Computed values

We ran r2SCAN on a S_Ge-C_Ge pair in germanium (ground-state structure at each charge state q) and found that its lowest principal elastic dipole moment at charge 0 (positive sign: defect expands the lattice) is -13.4 eV, its median of the three elastic dipole tensor eigenvalues for the defect with charge 0 (positive when the crystal tends to expand) is -13.4 eV and its elastic dipole tensor, max. principal value (q = 0, > 0 for expansion) is 4.6 eV.